According to DFT-PBEsol, Co substituting for Ni (site 2 of 3) in Ni8In2Bi (P4/mmm) (1 in 32) (remark: doubtful) has a maximum local spin moment of 1.283 μ_B. According to Hartree-Fock, KCrSeTe (R3m, No. 160) has a maximum local spin moment of 3.439 μ_B. According to hybrid DFT (HSE06), Ba3Mn2WO9 (P-3m1, No. 164) has a maximum local spin moment of 3.729 μ_B. At the DFT (r2SCAN) level, Mg_Na (6-fold site) in Fr2Na3I5 (C2/m, No. 12) (substitution level 1/9) (remark: doubtful) shows a maximum local spin moment of 0.564 μ_B. According to rev-vdW-DF2, a nanosheet of VTeI (P2_1/m, No. 11) (number of layers: 2) has a maximum local spin moment of 1.977 μ_B. According to DFT (r2SCAN), the (001) surface plane of NaFeGe2O6 (C2/c, No. 15) (thickness t = 10.5 Å) (remark: not the ground state) has a maximum local spin moment of 3.978 μ_B. According to DFT (r2SCAN), the (110) surface plane of RbCrCl3 (C2/c, No. 15) (thickness t = 12.0 Å) (remark: not the ground state) has a maximum local spin moment of 3.586 μ_B. At the vdW-DF-C09 level, N_O (5-fold site) in Ca6TiO8 (Fm-3m, No. 225) (6.25% N substitution) (remark: doubtful: the cells may be in different spin or electronic states, so their differences needn't come from the stated change) shows a maximum local spin moment of 0.654 μ_B. According to DFT (r2SCAN), the (11-20) surface plane of NiAgCu4 (P-3m1, No. 164) (thickness t = 7.8 Å) (remark: doubtful: two programs disagree under PBEsol) has a maximum local spin moment of 0.617 μ_B. At the r2SCAN+rVV10 level, LiOsCl6 (C2/m) shows a maximum local spin moment of 1.746 μ_B. According to RS-DDH, LaCrCl5F (I4mm) has a maximum local spin moment of 2.621 μ_B. At the DFT-PBEsol level, the (110) surface of Co2P2O7 (C2/m) (10.0 Å film) shows a maximum local spin moment of 2.578 μ_B. According to DFT-PBEsol, the (100) surface plane of BaCuCoF6 (C2, No. 5) (thickness t = 11.2 Å) has a maximum local spin moment of 2.714 μ_B. According to DFT (r2SCAN), Tl2InTiCl6 (R-3, No. 148) has a maximum local spin moment of 0.872 μ_B. According to r2SCAN+D3(BJ), a neutral Sb vacancy in Rb4Au2SbBi (Amm2) (32-atom cell) has a maximum local spin moment of 0.045 μ_B. According to DFT (r2SCAN), Ga_Fe^× in Fe3GaSn2 (P6/mmm, No. 191) (36 atoms per supercell) has a maximum local spin moment of 2.547 μ_B.